rock-salt KCl (#225) / r2SCAN / calculated band gap 5.96 eV [measured: band gap = 8.69 eV]
orthorhombic Nb<sub>2</sub>AsP (#44), (010) slab, 3.4 Å thick / LDA (remark: doubtful: the gap is so narrow that the bands may be crossed or inverted) / calculated band gap 0.06 eV
SnGeSi2O8 (P1) / PW91 / calculated band gap 3.11 eV
trigonal InGaSb<sub>2</sub> (#156), (11-20) slab, 6.8 Å thick / PBE / calculated band gap 0.56 eV [measured: bulk Ga0.5In0.5Sb (alloy, F-43m): band gap = 0.43 eV]
rhombohedral InGaTe<sub>2</sub> (#166), (11-20) slab, 8.3 Å thick / LDA / calculated band gap 0.00 eV
monoclinic Sc<sub>3</sub>Al<sub>2</sub>InN<sub>6</sub> (#8) / PBEsol / calculated band gap 1.13 eV
rhombohedral GaAl<sub>4</sub>P<sub>5</sub> (#160), (11-20) slab, 3.9 Å thick / r2SCAN / calculated band gap 2.48 eV
InAlSe3 (R3c), (11-20) surface, 13.3 Å film / PBEsol / calculated band gap 0.86 eV